| formula | system | method | remark | result |
|---|---|---|---|---|
| SiO2 on Si(001) | Si dangling bond (backed by three Si, a model of the Pb1 centre) with added S near the interface, 0.7 Å into the Si from interface 2 | HSE06 hybrid DFT | one site in one model; the site was built around H, so may be tight; a lower structure may be missing; the passivant also bonds to other atoms; not checked against measurements | binding energy (positive if bound) relative to a free S atom (charge +1 before and after) 3.50 eV; binding energy (positive if bound) relative to a free S atom (charge 0 before and after) 3.24 eV; binding energy (positive if bound) relative to a free S atom (Fermi level at the VBM of Si) 3.35 eV; binding energy (positive if bound) relative to a free S atom (Fermi level at mid-gap of Si) 3.24 eV |
| bare (111) face of copper | reaction CHO2* → H* + CO2 at a full inhibitor layer of HCOOH (bound by HCOOH → CHO2* + ½ H2; 6.7 per nm²), surface cell area 1.48 nm² | r2SCAN+rVV10 | this method missed its lab check on layers' densities and losses; other bonds change too | reaction energy (to the adsorbed products) 0.17 eV; reaction energy (to the separated products) 0.66 eV; desorption energy of the gaseous product 0.49 eV |